{"compound": "the gas-phase dissociation TeOF → TeO + F", "method": "CCSD(T)//ωB97X-D3(BJ)", "remark": "not checked against measurements", "bond strength (BDE, 0 K) [eV]": 3.73}
{"compound": "gas-phase dissociation RuCpH(CO) → RuCpH + CO", "method": "r²SCAN-D4//ωB97X-D3(BJ)", "remark": "not checked against measurements", "bond strength (BDE, 0 K) [eV]": 2.54}
{"compound": "the gas-phase dissociation SnH2(PH3) → SnH2 + PH3", "method": "CCSD(T)//ωB97X-D3(BJ)", "remark": "not checked against measurements", "bond strength (BDE, 0 K) [eV]": 0.58}
{"compound": "the gas-phase dissociation GeHMeCl → GeHCl + CH3", "method": "CCSD(T)//ωB97X-D3(BJ)", "remark": "not checked against measurements", "bond strength (BDE, 0 K) [eV]": 1.75}
{"compound": "reaction Co(CO)(NO)(N2)(g) → Co(CO)(NO)(g) + N2(g)", "method": "PBE0-D3(BJ)//ωB97X-D3(BJ)", "remark": "not checked against measurements", "bond strength (BDE, 0 K) [eV]": 0.65}
{"compound": "IrO2H2 → IrO2H + H (gas phase)", "method": "B2GP-PLYP-D3(BJ)//ωB97X-D3(BJ)", "remark": "not checked against measurements", "bond strength (BDE, 0 K) [eV]": 1.58}
{"compound": "gas-phase dissociation HfCl2(NMe2)2 → HfCl2(NMe2) + NMe2", "method": "ωB97M-V//ωB97X-D3(BJ)", "remark": "not checked against measurements", "bond strength (BDE, 0 K) [eV]": 4.15}
{"compound": "SnH2(AsH3) → SnH(AsH3) + H (gas phase)", "method": "CCSD(T)//ωB97X-D3(BJ)", "remark": "not checked against measurements", "bond strength (BDE, 0 K) [eV]": 2.68}
{"compound": "gas-phase dissociation PHMe → PH + CH3", "method": "B2GP-PLYP-D3(BJ)//ωB97X-D3(BJ)", "remark": "not checked against measurements", "bond strength (BDE, 0 K) [eV]": 2.78}
{"compound": "YOBr → YO + Br (gas phase)", "method": "PBE0-D3(BJ)//ωB97X-D3(BJ)", "remark": "not checked against measurements", "bond strength (BDE, 0 K) [eV]": 4.08}
{"compound": "BH(AsH3) → B(AsH3) + H (gas phase)", "method": "r²SCAN-D4//ωB97X-D3(BJ)", "remark": "not checked against measurements; a ground state's spin is unsure; a species has a lower, rearranged form; the neutral has a lower form", "bond strength (BDE, 0 K) [eV]": 3.85}
{"compound": "the gas-phase dissociation LaMe → La + CH3", "method": "r²SCAN-D4//ωB97X-D3(BJ)", "remark": "not checked against measurements; an atom's spin-orbit lowering may be too small", "bond strength (BDE, 0 K) [eV]": 2.47}
{"compound": "the gas-phase dissociation Ir(O)H2 → IrH2 + O", "method": "B2GP-PLYP-D3(BJ)//ωB97X-D3(BJ)", "remark": "not checked against measurements", "bond strength (BDE, 0 K) [eV]": 4.69}
{"compound": "gas-phase dissociation SeH(NEtMe) → Se(NEtMe) + H", "method": "CCSD(T)//ωB97X-D3(BJ)", "remark": "not checked against measurements", "bond strength (BDE, 0 K) [eV]": 2.76}
{"compound": "gas-phase dissociation MoO2Cl(OEt) → MoO2Cl + OEt", "method": "ωB97M-V//ωB97X-D3(BJ)", "remark": "not checked against measurements; a structure keeps a stray imaginary mode", "bond strength (BDE, 0 K) [eV]": 4.06}
{"compound": "NbFCl4 → NbFCl3 + Cl (gas phase)", "method": "B2GP-PLYP-D3(BJ)//ωB97X-D3(BJ)", "remark": "not checked against measurements", "bond strength (BDE, 0 K) [eV]": 3.17}
{"compound": "gas-phase dissociation SiMe3(OEt) → SiMe2(OEt) + CH3", "method": "B2GP-PLYP-D3(BJ)//ωB97X-D3(BJ)", "remark": "not checked against measurements", "bond strength (BDE, 0 K) [eV]": 3.89}
{"compound": "gas-phase dissociation Y(tBu)Cl2 → YCl2 + tBu", "method": "r²SCAN-D4//ωB97X-D3(BJ)", "remark": "not checked against measurements", "bond strength (BDE, 0 K) [eV]": 2.32}
{"compound": "gas-phase dissociation Ti(NMe2)2 → Ti(NMe2) + NMe2", "method": "r²SCAN-D4//ωB97X-D3(BJ)", "remark": "not checked against measurements; a ground state's spin is unsure", "bond strength (BDE, 0 K) [eV]": 3.48}
{"compound": "gas-phase dissociation TeH(SiMe3) → TeH + SiMe3", "method": "B2GP-PLYP-D3(BJ)//ωB97X-D3(BJ)", "remark": "not checked against measurements", "bond strength (BDE, 0 K) [eV]": 2.92}
{"compound": "the gas-phase dissociation ZrCp2Me → ZrCp2 + CH3", "method": "r²SCAN-D4//ωB97X-D3(BJ)", "remark": "not checked against measurements", "bond strength (BDE, 0 K) [eV]": 2.68}
{"compound": "the gas-phase dissociation CCl3Br → CCl2Br + Cl", "method": "ωB97M-V//ωB97X-D3(BJ)", "remark": "not checked against measurements", "bond strength (BDE, 0 K) [eV]": 2.93}
{"compound": "the gas-phase dissociation ScI2(OH) → ScI(OH) + I", "method": "PBE0-D3(BJ)//ωB97X-D3(BJ)", "remark": "not checked against measurements", "bond strength (BDE, 0 K) [eV]": 3.76}
{"compound": "gas-phase dissociation In(NMe2)2 → In(NMe2) + NMe2", "method": "PBE0-D3(BJ)//ωB97X-D3(BJ)", "remark": "not checked against measurements", "bond strength (BDE, 0 K) [eV]": 0.59}